Calculated properties

formula, space group, system, method, calculated band gap [eV]
monoclinic Mn₂Pd₃Ni, C2/m, -0.8% [010] uniaxial strain, optPBE-vdW, 0.00